First-principles data

alpha-alumina, Be substitutional on Al (Be<sub>Al</sub>), charge 0, spin 1/2, about C1 symmetry, nucleus: O with 3 Al at 1.79 to 1.86 Å, 2.7 Å from the atom with the most spin | HSE06 | ¹⁷O A<sub>iso</sub> -3.82 MHz | ¹⁷O anisotropic hfi parameter (A∥ − a)/2 -4.60 MHz | quadrupolar coupling constant χ of oxygen-17 3.57 MHz | asymmetry parameter η 0.15 | spin-up minus spin-down electron count in the atom's Voronoi cell 0.024 electrons | s-orbital spin population in the atom's PAW sphere 0.001 electrons